Simulation summary

| formula | symmetry | functional | result |
|---|---|---|---|
| K2SnS3 | P-1, No. 2 | r2SCAN+rVV10 | ⟨q_Bader⟩(K) 0.83 e; ⟨q_Bader⟩(Sn) 1.55 e; ⟨q_Bader⟩(S) -1.07 e |
| Sr2GdCu2GaO7 | Ima2, No. 46 | r2SCAN+U | ⟨q_Bader⟩(Sr) 1.61 e; ⟨q_Bader⟩(Gd) 2.15 e; ⟨q_Bader⟩(Cu) 1.10 e; ⟨q_Bader⟩(Ga) 1.85 e; ⟨q_Bader⟩(O) -1.35 e |
| Ca2AuAl7 | P-4m2 | r2SCAN meta-GGA | ⟨q_Bader⟩(Ca) 1.37 e; ⟨q_Bader⟩(Au) -2.31 e; ⟨q_Bader⟩(Al) -0.06 e |
| FeCuAl2 | P4/mmm, No. 123 | r2SCAN meta-GGA | ⟨q_Bader⟩(Fe) -1.65 e; ⟨q_Bader⟩(Cu) -1.44 e; ⟨q_Bader⟩(Al) 1.55 e |
| W5As4 | I4/m | r2SCAN meta-GGA | ⟨q_Bader⟩(W) 0.53 e; ⟨q_Bader⟩(As) -0.67 e |
| Hf5TaN6 | C2/m, No. 12 | r2SCAN meta-GGA | ⟨q_Bader⟩(Hf) 2.06 e; ⟨q_Bader⟩(Ta) 1.68 e; ⟨q_Bader⟩(N) -2.00 e |
| LuRh3B2 | P6/mmm, No. 191 | r2SCAN meta-GGA | ⟨q_Bader⟩(Lu) 1.72 e; ⟨q_Bader⟩(Rh) -0.52 e; ⟨q_Bader⟩(B) -0.08 e |
| YF3 | P6_3cm, No. 185 | r2SCAN meta-GGA | ⟨q_Bader⟩(Y) 2.44 e; ⟨q_Bader⟩(F) -0.81 e |
| Ti10Sn6Sb | P-31m, No. 162 | r2SCAN meta-GGA | ⟨q_Bader⟩(Ti) 1.06 e; ⟨q_Bader⟩(Sn) -1.54 e; ⟨q_Bader⟩(Sb) -1.38 e |
| Rb3MnF7 | P4/mbm, No. 127 | r2SCAN+U | ⟨q_Bader⟩(Rb) 0.92 e; ⟨q_Bader⟩(Mn) 2.26 e; ⟨q_Bader⟩(F) -0.72 e |
| Ti4IrBi2 | I4/mcm, No. 140 | r2SCAN meta-GGA | ⟨q_Bader⟩(Ti) 1.19 e; ⟨q_Bader⟩(Ir) -2.22 e; ⟨q_Bader⟩(Bi) -1.27 e |
| ScAu4In | C2/m | r2SCAN meta-GGA | ⟨q_Bader⟩(Sc) 1.71 e; ⟨q_Bader⟩(Au) -0.63 e; ⟨q_Bader⟩(In) 0.83 e |
| CuPd5Se8 | F-43m | r2SCAN meta-GGA | ⟨q_Bader⟩(Cu) 0.46 e; ⟨q_Bader⟩(Pd) 0.28 e; ⟨q_Bader⟩(Se) -0.23 e |
| Cs2CuMnI6 | I4/mmm, No. 139 | r2SCAN+U+rVV10 | ⟨q_Bader⟩(Cs) 0.83 e; ⟨q_Bader⟩(Cu) 0.58 e; ⟨q_Bader⟩(Mn) 1.18 e; ⟨q_Bader⟩(I) -0.57 e |
| CaScCo4 | F-43m | r2SCAN meta-GGA | ⟨q_Bader⟩(Ca) 1.20 e; ⟨q_Bader⟩(Sc) 1.45 e; ⟨q_Bader⟩(Co) -0.66 e |
| ScPdZn2 | Cmcm | r2SCAN meta-GGA | ⟨q_Bader⟩(Sc) 1.59 e; ⟨q_Bader⟩(Pd) -1.22 e; ⟨q_Bader⟩(Zn) -0.19 e |
| CoMoSeO6 | P2_12_12, No. 18 | r2SCAN+U+rVV10 | ⟨q_Bader⟩(Co) 1.47 e; ⟨q_Bader⟩(Mo) 2.75 e; ⟨q_Bader⟩(Se) 2.12 e; ⟨q_Bader⟩(O) -1.06 e |
| Ag8InSn2 | C2/m | r2SCAN meta-GGA | ⟨q_Bader⟩(Ag) -0.12 e; ⟨q_Bader⟩(In) 0.41 e; ⟨q_Bader⟩(Sn) 0.26 e |
| Fe2AlSi | Pm-3m, No. 221 | r2SCAN meta-GGA | ⟨q_Bader⟩(Fe) -1.18 e; ⟨q_Bader⟩(Al) 2.11 e; ⟨q_Bader⟩(Si) 0.24 e |
| green phase BaEr2CuO5 | - | r2SCAN+U | ⟨q_Bader⟩(Ba) 1.54 e; ⟨q_Bader⟩(Er) 2.15 e; ⟨q_Bader⟩(Cu) 1.07 e; ⟨q_Bader⟩(O) -1.38 e |
| Nb4Zn | C2/m | r2SCAN meta-GGA | ⟨q_Bader⟩(Nb) 0.12 e; ⟨q_Bader⟩(Zn) -0.49 e |
| Ba2LaB18 | P4/mmm, No. 123 | r2SCAN meta-GGA | ⟨q_Bader⟩(Ba) 1.40 e; ⟨q_Bader⟩(La) 1.82 e; ⟨q_Bader⟩(B) -0.26 e |
| BaRhSn4 | Cmcm | r2SCAN meta-GGA | ⟨q_Bader⟩(Ba) 1.18 e; ⟨q_Bader⟩(Rh) -0.99 e; ⟨q_Bader⟩(Sn) -0.05 e |
| SrPtIn | P-62m, No. 189 | r2SCAN meta-GGA | ⟨q_Bader⟩(Sr) 1.36 e; ⟨q_Bader⟩(Pt) -1.53 e; ⟨q_Bader⟩(In) 0.18 e |
| CaCrO4 | Cmcm, No. 63 | r2SCAN meta-GGA | ⟨q_Bader⟩(Ca) 1.67 e; ⟨q_Bader⟩(Cr) 2.19 e; ⟨q_Bader⟩(O) -0.96 e |
| HfNb2In | P4/mmm, No. 123 | r2SCAN meta-GGA | ⟨q_Bader⟩(Hf) 0.98 e; ⟨q_Bader⟩(Nb) 0.00 e; ⟨q_Bader⟩(In) -0.98 e |
| Sr8Ga16S31 | P1 | r2SCAN meta-GGA | ⟨q_Bader⟩(Sr) 1.59 e; ⟨q_Bader⟩(Ga) 1.26 e; ⟨q_Bader⟩(S) -1.06 e |
| Cs2IrH4F10 | P2_1/c, No. 14 | r2SCAN meta-GGA | ⟨q_Bader⟩(Cs) 0.96 e; ⟨q_Bader⟩(Ir) 2.16 e; ⟨q_Bader⟩(H) 0.75 e; ⟨q_Bader⟩(F) -0.71 e |
| Ni6Ga2N | P4/mmm, No. 123 | r2SCAN meta-GGA | ⟨q_Bader⟩(Ni) 0.08 e; ⟨q_Bader⟩(Ga) 0.38 e; ⟨q_Bader⟩(N) -1.22 e |
| La2Cu5Al12 | R-3m, No. 166 | r2SCAN meta-GGA | ⟨q_Bader⟩(La) 1.27 e; ⟨q_Bader⟩(Cu) -1.10 e; ⟨q_Bader⟩(Al) 0.25 e |
| SrIn2Al2 | I4/mmm, No. 139 | r2SCAN meta-GGA | ⟨q_Bader⟩(Sr) 1.39 e; ⟨q_Bader⟩(In) -0.75 e; ⟨q_Bader⟩(Al) 0.05 e |
| Sr2TiMoO6 | Pmmm, No. 47 | r2SCAN+U | ⟨q_Bader⟩(Sr) 1.64 e; ⟨q_Bader⟩(Ti) 2.36 e; ⟨q_Bader⟩(Mo) 2.34 e; ⟨q_Bader⟩(O) -1.33 e |